crystal	symmetry	case	functional	remark	result
monoclinic hafnium dioxide	P2$_1$/c	S$_{\mathrm{O}}$-C$_{\mathrm{O}}$ complex, charge -2, on the O site with 4 Hf at 2.14 to 2.25 Å and the O site with 3 Hf at 2.04 to 2.14 Å, atom: Hf with 1 C at 2.09 Å, 5 O at 2.12 to 2.27 Å and 1 S at 2.39 Å, 2.1 Å from the defect	r2SCAN meta-GGA	-	ground-state Bader charge of Hf 2.39 e; Bader charge difference Δq of Hf (defective minus pristine crystal) -0.26 e
dehydrated a-SiO$_2$ (strained, exposed Si sites, 1.4 free OH nm⁻²)	-	Hf atom (in Cl3Hf; bonded to 3 Cl, and to O of the surface) of the adsorbed product of the step O-H* + HfCl4 → O-HfCl3* + HCl, areal coverage of 0.69 per square nanometer	r2SCAN on r2SCAN+rVV10 geometries	one small patch, and a learned potential made the glass; the surface is metastable, as it has a lower form; the product may have lower forms	ground-state Bader charge of Hf 2.40 e; QTAIM charge of Hf in the presence of the core hole, including the hole's charge 2.45 e; number of electrons gained by the adsorbate on core-hole formation from Bader analysis, which overestimates the charge transfer 0.24